Na2BiSbSe4 in P2/m / HSE / Na-site bond length averaged over the 6 nearest neighbours: 3.046 angstrom
NaGaSe2O8 in C2/m / r²SCAN / Na-site bond length averaged over the 6 nearest neighbours: 2.469 angstrom
CsNaSn2O3 in C2 / r²SCAN / Na-site bond length averaged over the 6 nearest neighbours: 2.655 angstrom
Na2ThSnS4 in P2/m / HSE / Na-site bond length averaged over the 6 nearest neighbours: 2.984 angstrom
Na3CrMo2O6 in C2/m / GGA-PBEsol (remark: not the ground state) / Na-site bond length averaged over the 6 nearest neighbours: 2.303 angstrom
Na3Ag2AuCl6 in C2/m / GGA-PBEsol / Na-site bond length averaged over the 6 nearest neighbours: 2.778 angstrom